Calculated properties

Calculations on the (11-20) surface of HgZnTe2 [P3m1] (6.7 Å film) with RPBE+D3(BJ) yield an IP of 5.20 eV.

With DFT (PBEsol), we obtain for the (110) surface of LaH3 [Fm-3m] (11.7 Å film) an IP of 2.46 eV.